Calculated properties

According to r2SCAN+rVV10, Ta(NtBu)(NEt2)3 adsorbed on fluorinated bixbyite Y2O3(111), with 3.1 bridging F per nm² (coverage 0.52 per nm², intact) (remark: a bond of the surface opens) has a closest bonding distance of adsorbate N to surface Y of 2.66 Å, a closest bonding distance of adsorbate Ta to surface F of 2.25 Å, a largest Ta-N bond length change upon adsorption of 0.121 Å, a largest C-N bond length change upon adsorption of 0.026 Å and a largest C-H bond length change upon adsorption of 0.014 Å.